r²SCAN+rVV10 predicts that Ba2MgUTe5 in Cmc21, orthorhombic has a shortest Mg–Te distance of 2.70 Å, a shortest U–Te distance of 3.00 Å and a shortest Ba–Te distance of 3.42 Å.